Relaxed structures from a DFT study of the Al vacancy at the Al core of the 30° Shockley partial in AlAs (F-43m)

They can include metastable forms and reference structures, such as a clean host or a free molecule. Learned potentials proposed many of the starting structures, and made any amorphous part.

The defect in the dipole's cell (Al287As288, net moment 1 μB), relaxed in r2SCAN:
575
Lattice="21.4726 -19.6914 0.9582 20.3661 19.6914 -0.876 0 0 16.0645" pbc="T T T"
As 12.511 9.418 -0.364
Al 14.847 10.236 -0.255
Al 28.771 10.237 -0.328
As 17.218 6.144 -0.194
As 24.188 6.136 -0.159
Al 19.544 6.955 -0.161
Al 26.499 6.954 -0.214
As 19.513 9.412 -0.187
As 26.465 9.41 -0.237
Al 21.834 10.226 -0.183
As 14.87 12.698 -0.243
As 21.832 12.685 -0.16
Al 17.202 13.516 -0.171
Al 24.147 13.5 -0.19
As 21.951 2.858 -0.065
Al 17.291 3.689 -0.121
Al 24.261 3.679 -0.081
As 17.263 15.974 -0.099
As 24.168 15.959 -0.12
Al 19.596 16.807 -0.071
Al 15.245 0.418 0.05
As 12.998 -0.459 0.128
As 19.778 -0.412 0.07
Al 22.09 0.402 0.071
As 17.6 -3.684 0.205
As 24.629 -3.665 0.233
Al 19.913 -2.867 0.182
As 26.954 -0.368 0.169
Al 13.019 -2.923 0.277
Al 26.964 -2.833 0.299
Al 29.334 0.528 0.274
As 29.347 -6.944 0.41
Al 10.746 -6.308 0.451
Al 31.665 -6.044 0.513
As 10.781 -3.895 0.46
As 31.706 -3.557 0.463
As 8.403 -7.012 0.577
Al 6.101 -2.903 0.695
Al 34.093 -2.71 0.76
As 6.145 -0.429 0.836
Al 3.903 0.443 0.936
As 41.257 -0.421 1.026
As 34.028 -0.295 0.999
Al 38.947 0.404 1.069
As 4.231 2.886 1.187
Al 6.592 3.686 1.263
Al 34.448 3.739 1.419
As 6.651 6.146 1.371
As 34.589 6.197 1.474
As 32.269 2.757 1.63
Al 8.997 6.934 1.56
Al 29.96 7.015 1.642
Al 11.344 10.267 1.621
As 9.595 -0.614 1.748
As 11.442 2.819 1.667
As 13.707 6.139 1.719
As 29.939 9.461 1.663
Al 13.766 3.68 1.794
As 27.663 6.157 1.786
Al 23.027 6.949 1.848
Al 16.039 6.958 1.799
As 16.019 9.419 1.767
As 22.993 9.407 1.823
Al 18.348 10.233 1.818
Al 25.308 10.221 1.781
As 18.36 12.693 1.839
As 25.298 12.677 1.802
As 18.463 2.863 1.911
As 25.417 2.861 1.931
Al 20.782 3.678 1.929
Al 27.716 3.697 1.874
As 20.709 6.135 1.857
Al 20.683 13.511 1.857
As 20.734 15.972 1.93
Al 23.053 16.804 1.914
Al 21.067 -15.987 2.135
As 16.317 -0.413 2.113
As 23.28 -0.418 2.078
Al 11.787 0.404 2.054
Al 18.623 0.41 2.077
Al 25.591 0.406 2.066
As 18.757 -16.822 2.158
As 21.142 -13.525 2.225
Al 23.464 -12.703 2.243
As 21.092 -3.687 2.196
Al 16.445 -2.87 2.215
Al 23.412 -2.873 2.212
Al 16.522 -12.689 2.276
As 16.535 -10.231 2.313
As 23.496 -10.239 2.28
Al 18.846 -9.418 2.274
Al 25.824 -9.419 2.332
As 18.829 -6.959 2.265
As 25.832 -6.952 2.316
Al 14.185 -6.164 2.341
Al 21.146 -6.145 2.257
As 14.145 -3.704 2.304
As 28.167 -3.644 2.33
Al 11.896 -9.449 2.445
Al 28.164 -6.115 2.394
Al 9.565 -3.016 2.386
As 30.534 -0.256 2.446
As 30.494 -10.28 2.481
As 11.883 -7 2.483
As 32.834 -6.948 2.533
Al 30.499 -2.73 2.453
Al 7.242 -6.209 2.6
Al 35.173 -6.142 2.707
As 7.254 -3.757 2.654
Al 7.496 0.414 2.724
As 35.223 -3.685 2.757
Al 37.567 -2.871 2.865
Al 35.389 0.396 2.924
As 2.827 -0.422 2.951
As 37.723 -0.412 3.032
Al 0.529 0.418 2.996
As 7.818 2.824 3.257
As 35.661 2.854 3.347
Al 31.139 3.796 3.505
Al 33.422 6.988 3.492
Al 10.188 3.591 3.607
As 10.181 6.074 3.597
As 31.097 6.235 3.635
Al 12.511 6.94 3.704
As 12.511 9.416 3.653
Al 28.782 10.24 3.691
As 14.948 2.857 3.843
As 17.213 6.135 3.823
Al 26.503 6.964 3.796
As 19.514 9.41 3.828
As 26.47 9.42 3.781
Al 14.844 10.242 3.762
Al 21.836 10.228 3.833
As 14.86 12.709 3.771
Al 17.194 13.52 3.844
Al 24.162 13.51 3.826
As 28.861 2.866 3.869
Al 17.281 3.677 3.899
Al 24.257 3.677 3.93
As 24.193 6.136 3.857
Al 19.539 6.951 3.857
As 21.844 12.69 3.854
As 17.246 15.981 3.915
As 24.215 15.975 3.893
Al 19.577 16.807 3.945
As 21.951 2.857 3.95
As 22.213 -16.812 4.139
As 19.813 -0.418 4.08
As 26.634 -0.444 4.136
Al 15.092 0.409 4.087
Al 22.117 0.404 4.078
Al 28.901 0.379 4.115
Al 17.585 -15.996 4.171
Al 24.544 -15.985 4.16
Al 19.975 -12.707 4.239
As 17.615 -3.696 4.219
As 24.578 -3.705 4.244
Al 19.923 -2.874 4.196
As 12.752 -0.428 4.191
As 17.663 -13.531 4.266
As 24.621 -13.525 4.254
Al 26.954 -12.712 4.327
As 19.998 -10.246 4.279
Al 15.372 -9.432 4.332
Al 22.318 -9.429 4.284
As 15.356 -6.977 4.332
As 22.306 -6.971 4.274
Al 17.664 -6.153 4.275
Al 24.63 -6.16 4.307
Al 12.961 -2.884 4.297
Al 26.902 -2.886 4.289
As 13.066 -10.258 4.419
As 26.99 -10.247 4.353
As 29.339 -6.96 4.424
Al 29.325 -9.433 4.464
Al 10.691 -6.15 4.476
Al 31.672 -6.116 4.524
As 10.647 -3.658 4.491
As 31.705 -3.644 4.465
As 8.396 -6.996 4.597
Al 6.173 -2.901 4.707
Al 31.978 0.554 4.733
Al 34.058 -2.851 4.761
As 6.429 -0.434 4.803
Al 4.084 0.412 4.921
As 34.22 -0.392 4.976
As 41.168 -0.418 5.047
Al 38.858 0.416 5.073
As 4.262 2.869 5.193
Al 6.61 3.674 5.262
Al 34.522 3.701 5.36
As 6.659 6.138 5.375
As 32.216 2.897 5.505
As 34.564 6.161 5.479
Al 9.001 6.931 5.569
Al 11.347 10.256 5.643
As 11.4 2.789 5.709
As 13.696 6.12 5.74
Al 29.957 6.99 5.666
As 29.94 9.44 5.685
Al 13.745 3.655 5.821
Al 27.703 3.697 5.847
As 27.655 6.155 5.803
Al 16.031 6.947 5.815
As 16.016 9.41 5.779
As 22.991 9.404 5.839
Al 18.346 10.228 5.831
Al 25.305 10.216 5.798
As 18.361 12.69 5.847
As 25.293 12.671 5.824
As 18.468 2.86 5.925
Al 20.784 3.676 5.947
As 20.711 6.132 5.873
Al 23.028 6.946 5.862
Al 20.685 13.511 5.867
As 20.739 15.973 5.932
Al 23.059 16.809 5.913
As 25.408 2.858 5.953
As 16.335 -0.421 6.067
As 23.238 -0.428 6.127
As 30.191 -0.406 6.123
Al 18.635 0.407 6.061
Al 25.532 0.405 6.134
As 18.727 -16.818 6.17
Al 21.047 -15.989 6.152
As 21.129 -13.528 6.24
As 21.08 -3.697 6.221
Al 16.444 -2.878 6.215
Al 23.398 -2.883 6.235
Al 16.507 -12.71 6.284
Al 23.452 -12.705 6.26
As 16.521 -10.249 6.332
As 23.484 -10.246 6.296
Al 18.835 -9.43 6.292
As 18.818 -6.97 6.288
As 25.811 -6.974 6.331
Al 14.186 -6.174 6.34
Al 21.136 -6.155 6.277
As 14.145 -3.716 6.282
As 28.107 -3.695 6.332
Al 11.664 0.39 6.274
Al 11.893 -9.462 6.426
Al 25.813 -9.434 6.351
As 11.883 -7.013 6.429
Al 28.141 -6.156 6.409
Al 30.433 -2.841 6.383
As 30.495 -10.283 6.495
As 32.837 -6.96 6.561
Al 7.237 -6.221 6.629
Al 9.539 -3.013 6.624
Al 35.172 -6.143 6.73
As 7.233 -3.773 6.708
As 35.211 -3.671 6.801
Al 37.562 -2.87 6.885
As 2.85 -0.414 6.892
Al 7.369 0.438 6.945
Al 0.544 0.419 6.952
As 37.656 -0.401 7.065
Al 35.333 0.466 7.085
As 9.543 -0.606 7.248
As 7.78 2.858 7.294
As 35.615 2.9 7.388
Al 33.425 6.984 7.509
Al 10.165 3.608 7.637
Al 31.118 3.682 7.587
As 10.172 6.086 7.616
As 31.124 6.148 7.638
Al 12.508 6.94 7.723
As 12.513 9.414 7.672
Al 28.773 10.226 7.704
As 17.219 6.141 7.838
Al 26.496 6.951 7.817
As 19.513 9.41 7.844
As 26.464 9.406 7.799
Al 14.847 10.236 7.774
Al 21.834 10.224 7.85
As 14.869 12.703 7.782
Al 24.147 13.499 7.843
As 14.972 2.859 7.858
As 28.841 2.881 7.874
Al 17.293 3.686 7.914
As 24.186 6.132 7.877
Al 19.545 6.952 7.873
As 21.832 12.684 7.87
Al 17.204 13.517 7.854
As 17.264 15.98 7.919
As 24.168 15.959 7.91
As 21.948 2.854 7.973
Al 24.256 3.676 7.955
Al 19.598 16.81 7.953
As 22.219 -16.814 8.141
As 19.766 -0.418 8.11
As 26.745 -0.424 8.14
Al 15.249 0.416 8.085
Al 22.075 0.399 8.116
Al 29.035 0.448 8.089
Al 17.577 -15.993 8.189
Al 24.552 -15.988 8.162
As 17.594 -3.693 8.238
Al 19.906 -2.875 8.216
As 13.001 -0.461 8.162
As 17.654 -13.53 8.282
As 24.623 -13.528 8.261
Al 19.971 -12.709 8.255
Al 26.959 -12.723 8.337
As 19.997 -10.248 8.295
Al 15.36 -9.433 8.348
Al 22.318 -9.43 8.302
As 22.308 -6.97 8.291
Al 17.651 -6.153 8.293
Al 24.632 -6.157 8.324
As 24.584 -3.698 8.262
Al 13.02 -2.926 8.31
Al 26.909 -2.88 8.308
As 26.992 -10.256 8.367
As 13.046 -10.248 8.433
As 15.338 -6.973 8.351
As 29.336 -6.964 8.441
Al 29.326 -9.44 8.481
Al 10.746 -6.312 8.484
Al 31.665 -6.102 8.537
As 10.782 -3.899 8.493
As 31.677 -3.613 8.458
As 8.404 -7.021 8.612
Al 6.101 -2.902 8.726
Al 34.04 -2.848 8.819
As 6.145 -0.428 8.864
As 41.231 -0.414 9.038
Al 3.903 0.444 8.96
As 34.229 -0.387 9.14
Al 38.917 0.417 9.062
As 4.231 2.886 9.217
Al 6.592 3.685 9.294
As 6.65 6.145 9.404
Al 34.555 3.759 9.453
As 34.582 6.203 9.509
Al 8.997 6.931 9.593
As 11.442 2.818 9.7
As 32.239 3.024 9.658
Al 29.966 6.978 9.662
As 29.945 9.43 9.687
Al 11.344 10.26 9.658
As 9.595 -0.615 9.78
Al 13.766 3.679 9.828
As 13.707 6.139 9.754
As 27.665 6.145 9.818
Al 16.039 6.957 9.83
As 16.02 9.417 9.795
Al 18.348 10.233 9.847
Al 25.307 10.219 9.815
As 25.297 12.676 9.835
As 18.467 2.861 9.948
Al 27.72 3.69 9.904
As 20.711 6.133 9.892
Al 23.029 6.947 9.885
As 22.993 9.405 9.857
As 18.36 12.694 9.866
Al 20.684 13.513 9.886
Al 23.054 16.806 9.942
As 25.425 2.855 9.97
Al 20.787 3.676 9.971
As 20.735 15.974 9.955
As 23.273 -0.423 10.13
Al 11.787 0.403 10.087
Al 18.629 0.409 10.122
Al 25.578 0.402 10.133
As 18.736 -16.816 10.176
Al 21.058 -15.989 10.159
As 21.087 -3.691 10.232
Al 16.446 -2.873 10.25
As 16.321 -0.414 10.151
As 30.125 -0.423 10.165
Al 32.28 0.665 10.185
As 21.133 -13.528 10.253
Al 16.527 -12.69 10.309
Al 23.457 -12.71 10.274
As 16.529 -10.235 10.345
As 23.487 -10.248 10.312
Al 18.843 -9.422 10.307
As 18.824 -6.964 10.299
As 25.812 -6.972 10.347
Al 21.141 -6.149 10.291
As 14.146 -3.709 10.337
Al 23.405 -2.879 10.253
Al 25.815 -9.434 10.365
Al 14.184 -6.17 10.373
Al 28.142 -6.154 10.427
As 28.106 -3.691 10.353
Al 9.564 -3.017 10.418
Al 30.438 -2.863 10.422
As 30.493 -10.282 10.515
Al 11.898 -9.462 10.475
As 11.883 -7.011 10.514
As 32.836 -6.952 10.573
Al 7.241 -6.21 10.63
Al 35.182 -6.165 10.746
As 7.253 -3.757 10.685
As 35.236 -3.703 10.808
Al 7.494 0.415 10.755
Al 37.591 -2.891 10.9
As 2.828 -0.42 10.972
Al 0.532 0.423 11.008
As 37.82 -0.434 11.077
Al 35.544 0.409 11.125
As 7.817 2.824 11.289
As 35.674 2.873 11.417
Al 10.187 3.591 11.64
As 10.18 6.074 11.631
Al 33.443 6.994 11.55
Al 31.129 3.83 11.71
As 31.11 6.257 11.68
Al 12.509 6.942 11.739
As 12.509 9.419 11.691
Al 28.785 10.234 11.713
Al 26.51 6.956 11.835
As 26.474 9.414 11.812
Al 14.846 10.233 11.794
As 14.867 12.696 11.807
As 14.948 2.857 11.876
As 28.883 2.877 11.913
Al 17.28 3.678 11.932
As 17.212 6.136 11.854
As 24.2 6.132 11.893
Al 19.539 6.953 11.889
As 19.513 9.413 11.86
Al 21.835 10.23 11.865
As 21.842 12.692 11.885
Al 17.2 13.51 11.877
Al 24.16 13.512 11.857
As 24.212 15.978 11.924
As 21.967 2.858 11.991
Al 24.277 3.674 11.978
As 17.259 15.969 11.95
Al 19.588 16.804 11.976
As 19.833 -0.413 12.126
Al 15.09 0.409 12.12
Al 22.144 0.405 12.141
As 22.21 -16.808 12.163
Al 17.612 -15.986 12.213
Al 24.543 -15.983 12.188
Al 19.929 -2.87 12.235
As 12.751 -0.429 12.223
As 26.725 -0.423 12.181
Al 29.007 0.422 12.191
As 17.668 -13.522 12.302
As 24.621 -13.523 12.285
Al 19.983 -12.702 12.273
As 20.002 -10.24 12.312
Al 22.323 -9.424 12.317
As 22.312 -6.963 12.307
Al 24.637 -6.152 12.343
Al 17.669 -6.149 12.31
As 17.62 -3.692 12.254
As 24.59 -3.693 12.281
Al 12.96 -2.884 12.329
Al 26.917 -2.876 12.34
Al 26.955 -12.709 12.36
As 26.992 -10.244 12.386
Al 15.378 -9.428 12.369
As 15.359 -6.973 12.366
As 13.073 -10.255 12.455
Al 29.328 -9.428 12.499
As 29.343 -6.951 12.458
Al 10.691 -6.151 12.505
As 10.647 -3.659 12.522
As 31.701 -3.603 12.482
As 8.397 -7.001 12.622
Al 31.674 -6.093 12.556
Al 6.17 -2.899 12.738
Al 34.084 -2.871 12.822
As 6.425 -0.432 12.834
Al 4.08 0.414 12.95
As 34.428 -0.438 13.139
As 41.222 -0.423 13.076
Al 38.935 0.423 13.125
Al 32.29 0.679 13.194
As 4.259 2.871 13.223
Al 6.609 3.676 13.293
As 6.66 6.141 13.408
Al 34.598 3.745 13.482
As 34.598 6.199 13.537
Al 9.001 6.936 13.602
As 11.398 2.789 13.74
As 32.282 3.044 13.691
Al 29.959 7.016 13.716
As 29.941 9.46 13.713
Al 11.342 10.275 13.676
As 13.695 6.12 13.772
As 27.669 6.151 13.84
Al 16.031 6.947 13.847
As 16.017 9.409 13.813
Al 25.307 10.217 13.828
Al 13.742 3.655 13.852
Al 27.743 3.692 13.93
As 20.711 6.136 13.903
Al 23.029 6.949 13.894
As 22.991 9.406 13.869
Al 18.346 10.228 13.864
As 18.362 12.688 13.884
As 25.293 12.672 13.854
Al 20.685 13.511 13.901
Al 23.059 16.81 13.948
As 18.469 2.864 13.956
As 25.445 2.858 13.998
Al 20.786 3.68 13.978
As 20.739 15.972 13.969
As 16.336 -0.418 14.098
Al 18.636 0.411 14.095
As 18.744 -16.808 14.211
Al 21.06 -15.981 14.185
Al 16.446 -2.874 14.247
As 23.325 -0.409 14.179
As 30.306 -0.348 14.2
Al 25.654 0.41 14.219
As 21.139 -13.52 14.274
Al 16.535 -12.684 14.332
Al 23.46 -12.696 14.293
As 23.494 -10.234 14.329
Al 18.851 -9.415 14.328
As 18.832 -6.955 14.322
Al 21.15 -6.14 14.312
As 14.147 -3.711 14.314
As 21.102 -3.681 14.257
Al 23.423 -2.866 14.279
Al 11.66 0.39 14.305
As 16.537 -10.227 14.369
Al 25.822 -9.419 14.384
As 25.827 -6.954 14.364
Al 14.189 -6.168 14.373
Al 28.158 -6.127 14.446
As 28.144 -3.66 14.372
As 30.495 -10.277 14.529
Al 11.898 -9.451 14.461
As 11.886 -7.004 14.46
Al 30.483 -2.81 14.454
As 32.831 -6.935 14.6
Al 7.237 -6.22 14.656
As 7.231 -3.772 14.738
Al 9.537 -3.013 14.654
Al 35.179 -6.152 14.766
As 35.23 -3.699 14.843
Al 37.578 -2.878 14.922
As 2.861 -0.414 14.929
Al 0.56 0.421 14.999
Al 7.364 0.439 14.978
As 37.787 -0.422 15.105
As 9.54 -0.606 15.279
Al 35.478 0.392 15.29
As 7.777 2.859 15.326
As 35.667 2.873 15.471
As 10.172 6.087 15.648
Al 33.437 7.022 15.567
Al 10.164 3.609 15.669
As 31.13 6.228 15.688
Al 31.206 3.78 15.833
Al 12.506 6.944 15.753
As 14.97 2.86 15.888
As 28.916 2.923 15.945
As 22.225 -16.81 16.176
Al 17.592 -15.987 16.244
Al 24.555 -15.984 16.195
As 17.675 -13.522 16.323
As 24.627 -13.523 16.294
Al 19.985 -12.699 16.292
As 20.012 -10.235 16.329
Al 22.331 -9.414 16.335
As 22.329 -6.952 16.324
Al 17.658 -6.142 16.326
Al 26.962 -12.716 16.37
As 26.997 -10.247 16.4
Al 15.371 -9.415 16.385
As 15.345 -6.958 16.384
Al 24.656 -6.13 16.36
As 13.056 -10.216 16.468
Al 29.33 -9.423 16.515
